Simulation summary

Crystal & Space group & Theory & Remark & Enthalpy of mixing ΔH$_{mix}$ from the Cm end members InGaAl$_{2}$O$_{6}$ and InGaSc$_{2}$O$_{6}$ [meV per atom] \\
\hline
InGaScAlO6 & Cm & PBEsol & doubtful: it includes the strain energy of another functional's geometry & 70.38 \\